Computed values

formula & system & theory & remark & result \\
\hline
(CH3)2NNH2 adsorbed on the (111) face of iridium with an existing adlayer of 1.9 EtCp/nm² & slab cell with a surface area of 1.61 nm² & rev-vdW-DF2 & - & net Bader charge on the adsorbate 0.23 e; work function change on adsorption -0.27 eV; highest harmonic wavenumber of the adsorbate 3328 cm-1 \\
anatase-phase TiO2 (space group I41/amd) with 3.12% of the O atoms replaced by Cl (1.8×10²¹ cm⁻³) & supercell with periodic neutral dopants, lattice constants from r2SCAN for the undoped host, m site, no spin-orbit & r²SCAN & the same calculation in HSE06 missed its lab check & calculated change in the band gap (undoped host with as many electrons in jellium) 0.085 eV; optical effective mass (undoped host with as many electrons in jellium) 1.11 m_e; unscreened plasma energy (undoped host with as many electrons in jellium) 1.51 eV \\
amorphous In-Ga-Zn oxide (In:Ga:Zn = 2:1:2) & O atom (bonded to 2 In and 1 Zn; 3.73 Å from the defect) at interstitial H (charge -1; as a hydroxyl; nearest metals In at 2.6 Å, Zn at 2.6 Å, Zn at 2.6 Å, In at 2.7 Å and In at 2.8 Å) & r²SCAN & not checked against measurements; a learned potential made the glass; it may ionize in a larger cell; metals trap two of the electrons, and in HSE06 such forms are almost never as stable as charge +1; without the cell's charged background, about 0.2 eV higher per unit of positive charge; with the core hole its sign may differ & initial-state O 1s binding-energy shift (relative to its element's mean in the defect-free film) -0.36 eV; initial-state O 1s binding-energy shift (relative to the same atom without the defect) -0.06 eV \\
periodic (110) heterostructure of alternating BaTiO3 and BaZrO3 perovskite layers & 2 and 2 cation planes in turn, stress-free, space group Pma2 & GGA-PBEsol & not checked against measurements & lowest zone-center optical phonon (40-atom cell, no LO-TO splitting) 76 cm-1; highest zone-center optical phonon (40-atom cell, no LO-TO splitting) 802 cm-1 \\